DFT results

K3Cl2Br in I4/mmm, +1% uniaxial strain along [110] by HSE06@PBE -> calculated band gap 5.94 eV
CuSb4AlTe8 in C2/m, no. 12, uniaxially strained by +1% along [010] by rev-vdW-DF2 -> lattice constant a 26.74 Å, lattice constant b 4.282 Å, lattice constant c 7.294 Å, density 6.383 g/cm³, mean distance to the nearest neighbour 2.900 Å, shortest distance from Sb to its first shell of neighbours 2.916 Å